Simulation summary

Within ωB97M-V//ωB97X-D3(BJ), gaseous PdOF (name: fluorooxopalladium) is found to have a Pd 4d share of the extra electron's orbital in the relaxed anion of 48 %, a O 2p share of the extra electron's orbital in the relaxed anion of 18 %, a Pd 5s share of the extra electron's orbital in the relaxed anion of 15 %, a share of the extra electron's orbital in the relaxed anion that lies outside the free atoms' occupied shells of 16 % and a root-mean-square radius of the extra electron's orbital in the relaxed anion of 1.5 Å.
Within PBEsol + Boltzmann transport with a constant mean free path, CdGeSr (Pnma) (r2SCAN structure, axes b < a < c) (remark: the same calculation in r2SCAN missed its lab check; the mean Hall coefficient's sign depends on the scattering that is assumed) is found to have an ordinary weak-field Hall coefficient at 295 K (negative if electron-like) (field along a) of -10.5 ×10⁻¹⁰ m³/C, an ordinary weak-field Hall coefficient at 295 K (negative if electron-like) (field along b) of -17.0 ×10⁻¹⁰ m³/C, an ordinary weak-field Hall coefficient at 295 K (negative if electron-like) (field along c) of -2.82 ×10⁻¹⁰ m³/C and an ordinary weak-field Hall coefficient at 295 K (negative if electron-like) (averaged over directions) of -10.1 ×10⁻¹⁰ m³/C.
Within PBE0-D3(BJ)//ωB97X-D3(BJ), gaseous ZnEt(OEt) (name: ethoxo(ethyl)zinc) (remark: not checked against measurements; the ion is at best metastable) is found to have an adiabatic electron affinity of -0.05 eV and an anion vertical detachment energy of 0.81 eV.
Within r2SCAN+rVV10//rev-vdW-DF2, HCl on CsCl-type RuSi(110) terminated by both Ru and Si (remark: the same calculation in rev-vdW-DF2 missed its lab check on binding energies) is found to have a harmonic free energy of adsorption at 10 Pa (200 °C) of 0.66 eV, a harmonic free energy of adsorption at 10 Pa (300 °C) of 0.85 eV and a harmonic free energy of adsorption at 10 Pa (400 °C) of 1.05 eV.
Within r2SCAN on HSE06 geometries, a vacancy of O next to a vacancy of Zr in monoclinic ZrO2 (P21/c) (charge -1, spin 1/2, on the O site with 3 Zr at a mean 2.09 Å, about C1 symmetry, nucleus: Zr with 7 O at 2.04 to 2.28 Å, 4.55 Å from the atom with the most spin) (remark: this charge is never the stable one; the isotropic part is numerically unsure by about 3 MHz; the isotropic part lacks core polarization; in a test radical the isotropic part was over 25% off the all-electron value) is found to have an isotropic ⁹¹Zr hyperfine coupling a of -1.82 MHz.
the reaction RuCl2(CO)3(g) + 3 N2O(g) → Ru(s) + 3 CO2(g) + Cl2(g) + 3 N2(g) was studied in CCSD(T) with measured sublimation enthalpies, where its reaction enthalpy at 298 K equals -8.45 eV.
Within transition-state theory on rev-vdW-DF2 on r2SCAN+rVV10 geometries, one krypton atom on defect-free free-standing hexagonal bilayer SiO2 (remark: not checked against measurements; rough, by a factor of ten or more; no tunnelling) is found to have a log10 of the rate of crossing the barrier through the sheet in s⁻¹ (per opening, from the gas at 1 bar, 25 °C) of -25.6 and a log10 of the rate of crossing the barrier through the sheet in s⁻¹ (per opening, from the gas at 1 bar, 400 °C) of -8.2.
Within transition-state theory on ωB97M-V//r2SCAN+rVV10, the reaction C4H12NOSi* + H2O → C4H13NOSi + OH* at a full inhibitor layer of bis(dimethylamino)dimethylsilane (bound by SiMe2(NMe2)2 + H* → SiC4H12N* + C2H7N; 1.8 per nm²) on amorphous Al2O3 film surface with an areal OH density of 7.2/nm² (1.11 nm² cell, gas at 10 Pa) (remark: r2SCAN+rVV10 missed its lab check on layers' densities and losses; one patch of a glass that a learned potential made; the slab has a lower form) is found to have a log10 of the net rate per site in s⁻¹, ignoring competing reactions (150 °C) of -4.9, a log10 of the net rate per site in s⁻¹, ignoring competing reactions (250 °C) of -3.5, a log10 of the net rate per site in s⁻¹, ignoring competing reactions (350 °C) of -2.8 and a log10 of the net rate per site in s⁻¹, ignoring competing reactions (450 °C) of -2.3.